First-principles data

a-InGaO (In:Ga = 1:2), Ga atom (neighbours O at 1.82, 1.84, 1.85 and 1.86 Å; nearest metal Ga at 2.97 Å; 6.5 Å from the defect) at an O vacancy holding one H (charge 0; as H on metal; the missing O was bonded to 2 In and 2 Ga; nearest metals Ga at 1.7 Å, Ga at 2.3 Å, In at 2.4 Å, In at 2.6 Å and Ga at 3.6 Å)
functional: LAK on r2SCAN geometries
remark: a learned potential made the glass; it may ionize in a larger cell; this form is never the stable one in HSE06
local s spin magnetization inside the PAW sphere: 0.008 electrons
p-orbital spin population in the atom's PAW sphere: 0.006 electrons
d-orbital spin population in the atom's PAW sphere: 0.002 electrons

hydrogen-passivated Ge(100)-2×1 surface with one hydrogen atom on each dimer atom, etch step (*Ge)2(*GeH)Ge• + CF3I(g) → (*Ge)2(*GeH)GeI + CF3(g) (the dangling bond taking I from CF3I), simulation cell of 1.28 nm²
functional: RPBE//r2SCAN+rVV10
remark: not checked against measurements
energy of adsorption before reaction (negative = favourable): -0.05 eV
energy of the separated products relative to the separated reactants: -0.14 eV
final-state energy relative to the separated reactants (products still adsorbed): -0.12 eV
desorption energy E_des of the volatile product: -0.02 eV

Ni adatom on single-layer 1T-HfSe2
functional: r2SCAN+rVV10
distance to the closest Se atom at the transition state for the easiest surface hop: 2.20 Å
elevation above the unadsorbed surface's outermost atom at the activated state of the easiest hop: 0.20 Å
Bader charge at the transition state of the lowest-barrier hop: 0.02 e
adatom local spin magnetic moment, magnitude, by Hirshfeld analysis at the saddle of the minimum-barrier hop: 0.00 μB

cassiterite (SnO2), point defect Os_Sn, charge +1, spin 3/2, about D2h symmetry, nucleus: Sn with 6 O at 2.05 to 2.12 Å, 3.72 Å from the atom with the most spin, mean of 4 alike
functional: DD-PBE0 on HSE06 geometries
remark: the isotropic part lacks core polarization
¹¹⁹Sn isotropic hyperfine parameter: -15.1 MHz
anisotropic ¹¹⁹Sn hyperfine coupling constant b (A∥ = a + 2b): -1.69 MHz

bixbyite In2O3, point defect Tc_In, In site with 6 O ligands, mean bond length 2.18 Å, net spin moment 2 μB when the charge is +2 and 3 μB when it is +1, metastable geometry at charge +2
functional: r2SCAN
ΔQ in the one-dimensional configuration coordinate diagram (+2/+1): 1.53 amu^½ Å
maximum atomic displacement between charge states +2 and +1: 0.13 Å

a-GaZnO (Ga:Zn = 1:1), O atom (bonded to 2 Ga and 2 Zn at 1.85 to 2.18 Å), melt-quench model no. 6, without defects
functional: r2SCAN with semicore states
remark: such values missed their lab check; a learned potential made the glass
NQCC C_Q for ¹⁷O: 2.32 MHz

lanthanum- and titanium-doped Pca2_1 Hf0.5Zr0.5O2 with the two dopants on 12.5% and 6.25% of the cation sites respectively and 3.12% of the O sites vacant for charge compensation, mechanically free, single Hf13Zr13La4Ti2O62 SQS, monodomain, long axis as 1, polarization as 3, sign of P taken from the fluorite reference
functional: LDA
remark: not checked against measurements; the polar phase is strongly distorted
elastic stiffness constant C11: 283 GPa
elastic stiffness constant C22: 353 GPa
elastic stiffness constant C33: 345 GPa
elastic stiffness constant C23: 121 GPa
elastic stiffness constant C13: 90 GPa
elastic stiffness constant C12: 113 GPa

HfZrO4 (Pc), Si on Hf's site, net spin 1 μB at charge -1 and 0 μB at charge -2
functional: HISS
remark: such values missed their lab check
ΔE_rel at q = -1, initial geometry q = -2: 1.48 eV
S_HR in charge state -1, from the geometry of charge state -2: 31
effective harmonic phonon energy of the q = -1 potential energy curve in the -1/-2 configuration coordinate diagram: 43 meV
ΔE_rel at q = -2, initial geometry q = -1: 1.18 eV
S_HR in charge state -2, from the geometry of charge state -1: 26
effective harmonic phonon energy of the q = -2 potential energy curve in the -1/-2 configuration coordinate diagram: 39 meV

N2O adsorbed on Ru(0001) precovered with 9.8 O per nm², 1.02 nm² cell
functional: optB88-vdW//rev-vdW-DF2
remark: the same calculation in rev-vdW-DF2 missed its lab check on clean surfaces
adsorption energy E_ads (negative = bound): -0.73 eV

Al2O3 on In3GaZn2O8 (both amorphous), In atom (bonded to 5 O at 2.05 to 2.36 Å; 3.3 Å from the defect's centre; 0.4 Å into the amorphous In3GaZn2O8 from the interface) at C on O's site with added H (charge +7; 0.6 Å into the amorphous In3GaZn2O8 from the interface) in a stack
functional: HSE06
remark: one small model of the interface; includes a wider rearrangement of the stack; an unsure alignment; atoms move off their sites
IAO-derived net atomic charge q(In) in the ground state: 1.32 e

amorphous Si3N4 with 4.3 NH2 and 4.3 NH per nm², etch step (*N)3Si(NH2) + HF(g) + NH3(g) → (*N)2SiF(NH2) + *NH + NH3(g) (HF breaking the Si-N back bond, with NH3 as the proton's relay), at the Si that starts bonded to N at 1.72, N at 1.75, N at 1.77 and N at 1.77 Å, whose 1.77 Å bond breaks, 1.16 nm² cell
functional: RPBE//r2SCAN+rVV10
remark: not checked against measurements; one patch of a glass that a learned potential made; one site of one small amorphous model; the surface is metastable, as it has a lower form
combined adsorption energy E_ads of both molecules in the pre-reaction complex (negative if favourable): -0.73 eV

anatase (TiO2), point defect Co_Ti, charge 0, spin 1/2, about C2v symmetry, nucleus: O with 1 Co at 1.88 Å and 2 Ti at 1.94 to 2.00 Å, 1.88 Å from the atom with the most spin, mean of 2 alike
functional: PBEsol on HSE06 geometries
remark: a lower, rearranged state exists
isotropic hyperfine interaction with the oxygen-17 nucleus: -7.43 MHz
anisotropic ¹⁷O hyperfine coupling constant b (A∥ = a + 2b): -7.32 MHz
oxygen-17 quadrupole coupling constant (QCC): -5.36 MHz
Voronoi spin population of the atom: 0.036 electrons